LaPdCd (10-10) (space group P-62m) (slab thickness = 19.8 Å) was studied in r²SCAN+D3(BJ)-ATM+SOC, where its density of states within about 0.2 eV of the Fermi level equals 0.717 states/eV per atom. Within PBEsol, Ba2TaO4 (space group I4/mmm) is found to have a density of states within about 0.2 eV of the Fermi level of 0.296 states/eV per atom, a shear modulus (Hill average) of 58.19 GPa, a Young's modulus (Hill average) of 151.7 GPa, an elastic constant C11 of 259.9 GPa, an elastic constant C12 of 63.83 GPa and an elastic constant C13 of 74.85 GPa.